Simulation summary

HSE06 predicts that the (11-20) surface of Mn2Co2SiGe in P-6m2 (7.9 Å film) (remark: doubtful: it includes the strain energy of another functional's geometry) has a surface energy of 1.37 J/m^2.

PBEsol gives the (010) surface of Ga2Al2AsSb3 in Cm (4.3 Å film) a surface energy of 0.52 J/m^2.

PET-OMat-S (machine-learned potential) predicts that the (100) surface of Al2PAs in Pca21 (3.4 Å film) has a surface energy of 0.41 J/m^2.

HSE06 predicts that the (100) surface plane of orthorhombic HfTi2N2 in #71 (thickness t = 6.2 Å) (remark: doubtful: it includes the strain energy of another functional's geometry) has a surface energy of 2.96 J/m^2.